Computed values

According to r2SCAN meta-GGA, a dilute Sb solute in FeSi in Pnma has a solution energy of Sb of 1.23 eV, an E_sol(Sb) at the solubility limit of 1.23 eV, a misfit volume of Sb of 10.0 Å³ and a solution enthalpy difference (at saturation minus from the element) of 0.00 eV. At the r2SCAN meta-GGA level, a dilute Sb solute in CoOs3Si4 in Im-3m shows a solution energy of Sb of 2.45 eV, an E_sol(Sb) at the solubility limit of 2.57 eV, a misfit volume of Sb of 10.4 Å³ and a solution enthalpy difference (at saturation minus from the element) of 0.12 eV. According to r2SCAN meta-GGA, a dilute Sb solute in TaSi in Immm has a solution energy of Sb of 1.54 eV, an E_sol(Sb) at the solubility limit of 1.54 eV, a misfit volume of Sb of 8.7 Å³ and a solution enthalpy difference (at saturation minus from the element) of 0.00 eV.